cubic nickel disilicide [Fm3̄m], bound C–vacancy pair, with the vacancy on the Ni site,, nearest neighbors of C: 4 Si by RPBE on rescaled r2SCAN geometries (remark: not checked against measurements) -> binding energy of interstitial carbon to the vacancy excluding ZPE (positive for attraction) 1.42 eV, C–vacancy binding energy (relative to interstitial C, positive for attraction, with r2SCAN ZPE correction) 1.43 eV
hexagonal pentatitanium trisilicide [P6₃/mcm], bound C–vacancy pair, with the vacancy on the Ti site,, energetically most favorable Ti site, C adjacent to 5 Ti by PBEsol on rescaled r2SCAN geometries (remark: not checked against measurements; includes the vacancy's move to another kind of site; a site further from the vacancy may bind it more) -> binding energy of interstitial carbon to the vacancy excluding ZPE (positive for attraction) -1.53 eV, C–vacancy binding energy (relative to interstitial C, positive for attraction, with r2SCAN ZPE correction) -1.53 eV